{"compound": "α-Li2O", "system": "Re_{Li} center, 2.5% Re", "method": "MS1", "calculated gap between the highest occupied and lowest unoccupied levels [eV]": 0.329}
{"compound": "rhombohedral HfNiSi", "space_group": "R-3m, No. 166", "system": "Hf_{Ni}^{0} center (7-fold site), 36-atom cell", "method": "DFT-PBEsol", "calculated gap between the highest occupied and lowest unoccupied levels [eV]": 0.023}
{"compound": "orthorhombic BeSiN2", "space_group": "Pna21", "system": "Te substituting for Be, 1 in 8", "method": "r2SCAN-L", "calculated gap between the highest occupied and lowest unoccupied levels [eV]": 1.357}
{"compound": "cubic CaSiO3 perovskite", "space_group": "Pm-3m", "system": "Y substituting for Ca, 7.14% Y", "method": "DFT (LDA)", "calculated gap between the highest occupied and lowest unoccupied levels [eV]": 0.000}
{"compound": "Rb2MoO2S2", "space_group": "C2/c", "system": "V substituting for Mo, 1 in 4", "method": "SCAN0", "calculated gap between the highest occupied and lowest unoccupied levels [eV]": 2.640, "total spin magnetic moment of the cell [μB]": 1, "highest spin magnetic moment among all atomic sites [μB]": 0.344}
{"compound": "orthorhombic Rb2CoNi2S4", "space_group": "Fmmm, No. 69", "system": "V_{Co}^{0} center, 36-atom cell", "method": "hybrid DFT (HSE06)", "calculated gap between the highest occupied and lowest unoccupied levels [eV]": 0.708, "total spin magnetic moment of the cell [μB]": 5, "highest spin magnetic moment among all atomic sites [μB]": 1.937}
{"compound": "orthorhombic Al4CO4", "space_group": "Cmc21, No. 36", "system": "Ag_{Al} center (site 1 of 3), 1 in 24", "method": "GW (G0W0@HSE06)", "calculated gap between the highest occupied and lowest unoccupied levels [eV]": 2.877}
{"compound": "tetradymite-type Bi2Te2Se", "space_group": "R-3m", "system": "Ge substituting for Te, 1 in 14", "method": "N12", "calculated gap between the highest occupied and lowest unoccupied levels [eV]": 0.139}
{"compound": "trigonal YCuSe2", "space_group": "P3m1, No. 156", "system": "H_{i}^{0} center, 36-atom cell", "method": "TASK", "remark": "doubtful", "calculated gap between the highest occupied and lowest unoccupied levels [eV]": 0.266}
{"compound": "monoclinic Ag2CdGeSe2Te2", "space_group": "C2, No. 5", "method": "DFT-PBEsol", "remark": "doubtful: the k-points may have missed a band edge, or a crossing of bands", "calculated gap between the highest occupied and lowest unoccupied levels [eV]": 0.060}
{"compound": "trigonal Ga3AlSe2S2", "space_group": "P3m1, No. 156", "system": "Ga_{Se}^{0} center (site 1 of 2), 32-atom cell", "method": "r2SCAN+D3(BJ)", "remark": "doubtful: the moment doesn't fit the electron count, so bands are partly filled on this k-mesh", "calculated gap between the highest occupied and lowest unoccupied levels [eV]": 0.000}
{"compound": "monoclinic Ga7N3P4", "space_group": "Cm, No. 8", "system": "Si_{Ga} center (site 4 of 7), 1 in 21", "method": "hybrid DFT (HSE06)", "calculated gap between the highest occupied and lowest unoccupied levels [eV]": 0.000}
{"compound": "Hg2ZnSTe2", "space_group": "Cm", "method": "r2SCAN+D4", "calculated gap between the highest occupied and lowest unoccupied levels [eV]": 0.000}
{"compound": "orthorhombic Cd5S2Te3", "space_group": "Imm2, No. 44", "method": "DFT (LDA)", "calculated gap between the highest occupied and lowest unoccupied levels [eV]": 0.110}
{"compound": "monoclinic In5Ga2P4As3", "space_group": "Cm, No. 8", "system": "V_{As}^{0} center (site 3 of 3), 42-atom cell", "method": "mBEEF", "remark": "doubtful: the moment doesn't fit the electron count, so bands are partly filled on this k-mesh", "calculated gap between the highest occupied and lowest unoccupied levels [eV]": 0.000}
{"compound": "SnGeSi", "space_group": "I-4m2", "system": "neutral Ge vacancy, 30-atom cell", "method": "GAM", "calculated gap between the highest occupied and lowest unoccupied levels [eV]": 0.000}
{"compound": "trigonal In4GaAlP6", "space_group": "P3m1, No. 156", "system": "V_{P}^{0} center (site 2 of 6), 48-atom cell", "method": "MS-B86bl", "remark": "doubtful: the moment doesn't fit the electron count, so bands are partly filled on this k-mesh", "calculated gap between the highest occupied and lowest unoccupied levels [eV]": 0.000}
{"compound": "cubic PdSnS", "space_group": "P213, No. 198", "system": "S_{Pd}^{0} center, 24-atom cell", "method": "SOGGA", "calculated gap between the highest occupied and lowest unoccupied levels [eV]": 0.121}
{"compound": "tetragonal CsKS", "space_group": "P4/nmm, No. 129", "system": "V_{Cs}^{0} center, 24-atom cell", "method": "hybrid DFT (HSE06)", "remark": "doubtful: the run may have ended in a false, metastable or unconverged electronic or spin state", "calculated gap between the highest occupied and lowest unoccupied levels [eV]": 0.000}
{"compound": "ilmenite-type CuVO3", "space_group": "R-3, No. 148", "system": "Cd_{V} center, 1 in 8", "method": "mBEEF", "calculated gap between the highest occupied and lowest unoccupied levels [eV]": 0.000}
{"compound": "trigonal Na2TiF6", "space_group": "P-31m, No. 162", "system": "S_{F} center, 1 in 18", "method": "DFT (LDA)", "calculated gap between the highest occupied and lowest unoccupied levels [eV]": 0.279}
{"compound": "trigonal In8P4As3Sb", "space_group": "P3m1, No. 156", "system": "S_{As} center (site 3 of 3), 1 in 9", "method": "DFT (r2SCAN)", "calculated gap between the highest occupied and lowest unoccupied levels [eV]": 0.000}
{"compound": "trigonal HfPtS2Se2", "space_group": "P3m1, No. 156", "system": "As_{Se} center (next to 3 Pt), 1 in 8", "method": "HSE06+D3(BJ)", "calculated gap between the highest occupied and lowest unoccupied levels [eV]": 0.000}
{"compound": "In2Al2PAs3", "space_group": "P-4m2", "system": "Sn substituting for P, 1 in 4", "method": "DFT (r2SCAN)", "calculated gap between the highest occupied and lowest unoccupied levels [eV]": 0.000}
{"compound": "orthorhombic In5Al2Sb7", "space_group": "Imm2, No. 44", "system": "V_{Sb}^{0} center (site 1 of 4), 28-atom cell", "method": "hybrid DFT (HSE06)", "calculated gap between the highest occupied and lowest unoccupied levels [eV]": 0.000}
{"compound": "cubic TiS2", "system": "Se_{S} center, 12.5% Se", "method": "GFN1-xTB (tight binding)", "calculated gap between the highest occupied and lowest unoccupied levels [eV]": 0.111}
{"compound": "MgVO3", "space_group": "Cmcm", "method": "DD-PBE0", "calculated gap between the highest occupied and lowest unoccupied levels [eV]": 5.076, "highest spin magnetic moment among all atomic sites [μB]": 0.794}
{"compound": "rock-salt SnTe", "space_group": "Fm-3m", "system": "Rh substituting for Sn, 1 in 16", "method": "LMBJ", "calculated gap between the highest occupied and lowest unoccupied levels [eV]": 0.000}
{"compound": "2H-BaNiO3", "system": "Au_{Ni} center, 1 in 6", "method": "M06-SX", "calculated gap between the highest occupied and lowest unoccupied levels [eV]": 1.779, "total spin magnetic moment of the cell [μB]": 1, "highest spin magnetic moment among all atomic sites [μB]": 0.446}
{"compound": "triclinic Zr2Co12GaSi6", "space_group": "P1, No. 1", "system": "middle pair", "method": "hybrid DFT (HSE06)", "calculated gap between the highest occupied and lowest unoccupied levels [eV]": 0.000}
{"compound": "monoclinic SnPt3Se8", "space_group": "C2/m, No. 12", "system": "V_{Se}^{0} center (site 3 of 4), 24-atom cell", "method": "hybrid DFT (HSE06)", "calculated gap between the highest occupied and lowest unoccupied levels [eV]": 0.000}
{"compound": "tetragonal Cu2ZnGeTe4", "space_group": "I-4, No. 82", "system": "P_{Ge} center, 1 in 4", "method": "DFT-PBEsol", "calculated gap between the highest occupied and lowest unoccupied levels [eV]": 0.000}